Simulation summary

DFT (r2SCAN) run on Sc2(HPO3)3 (space group P63/m), at 300 K finished: frequency below which heat is carried in 100 nm grains (50%) = 50 cm-1, frequency below which heat is carried in 100 nm grains (90%) = 207 cm-1
r²SCAN+rVV10 run on monoclinic Pd(SO4)2 (space group C2/m), at 300 K finished: frequency below which heat is carried in 100 nm grains (50%) = 88 cm-1, frequency below which heat is carried in 100 nm grains (90%) = 316 cm-1
r²SCAN+U run on PbFeGe3O7(OH)2·H2O (space group P21/m), at 300 K finished: frequency below which heat is carried in 100 nm grains (90%) = 303 cm-1
DFT (r2SCAN) run on tetragonal Na3MoO4Cl (space group P4/nmm), at 300 K finished: frequency below which heat is carried in 100 nm grains (90%) = 360 cm-1
DFT (r2SCAN) run on triclinic KHSeO3 (space group P-1), at 300 K finished: frequency below which heat is carried in 100 nm grains (90%) = 192 cm-1
DFT (r2SCAN) run on AgCuZnF6 (space group P-31c), at 300 K finished: frequency below which heat is carried in 100 nm grains (50%) = 57 cm-1, frequency below which heat is carried in 100 nm grains (90%) = 166 cm-1
DFT (r2SCAN) run on monoclinic GaP3O9 (space group P21/c), at 600 K finished: frequency below which heat is carried in 100 nm grains (50%) = 75 cm-1, frequency below which heat is carried in 100 nm grains (90%) = 319 cm-1
DFT (r2SCAN) run on Mg(OH)F (space group Pnma), at 300 K finished: frequency below which heat is carried in 100 nm grains (50%) = 146 cm-1
DFT (r2SCAN) run on orthorhombic YBO2Se (space group Cmc21), at 300 K finished: frequency below which heat is carried in 100 nm grains (50%) = 111 cm-1, frequency below which heat is carried in 100 nm grains (90%) = 679 cm-1
DFT (r2SCAN) run on Sr2BN2Br (space group R-3m), at 300 K finished: frequency below which heat is carried in 100 nm grains (50%) = 76 cm-1, frequency below which heat is carried in 100 nm grains (90%) = 134 cm-1
DFT (r2SCAN) run on rhombohedral CuRhF6 (space group R-3), at 600 K finished: frequency below which heat is carried in 100 nm grains (50%) = 83 cm-1, frequency below which heat is carried in 100 nm grains (90%) = 191 cm-1
DFT (r2SCAN) run on rhombohedral Mg3Si9B36C (space group R3m), at 300 K finished: frequency below which heat is carried in 100 nm grains (50%) = 274 cm-1
DFT (r2SCAN) run on cubic Zn4P6N12S (space group I-43m), at 300 K finished: frequency below which heat is carried in 100 nm grains (50%) = 94 cm-1, frequency below which heat is carried in 100 nm grains (90%) = 433 cm-1
r²SCAN+U run on Ca3Cr2Si3O12 garnet, at 300 K finished: frequency below which heat is carried in 100 nm grains (50%) = 113 cm-1, frequency below which heat is carried in 100 nm grains (90%) = 264 cm-1
r²SCAN+rVV10 run on cubic Sr3PBr3 (space group I4132), at 300 K finished: frequency below which heat is carried in 100 nm grains (50%) = 43 cm-1, frequency below which heat is carried in 100 nm grains (90%) = 101 cm-1
DFT (r2SCAN) run on monoclinic CuBSe2 (space group C2/m), at 600 K finished: frequency below which heat is carried in 100 nm grains (90%) = 216 cm-1